First-principles data

Formula & Space group & Case & Theory & Result \\
\hline
CaMgGeSiN$_{4}$ & I$\bar{4}$ & periodic 1/1 multilayer & optPBE-vdW & hole mass (harmonic mean over directions) 1.358 m_e \\
ZnCd5S2Te4 & P3m1 & - & DFT-r2SCAN & lattice constant a 4.420 Å; lattice constant c 21.77 Å; density 5.417 g/cm³; mean distance to the nearest neighbour 2.638 Å; mean distance from S to its 4 nearest neighbours 2.591 Å \\
AlGaTeSSe & Pc & 2 + 2 superlattice & DFT-PBEsol & electron effective mass 0.62 m_e \\
Ag$_{2}$SnAsSe$_{2}$S$_{2}$ & P1 & periodic 1/1 multilayer & DFT-r2SCAN & density of states within about 0.4 eV of the Fermi level 0.376 states/eV per atom \\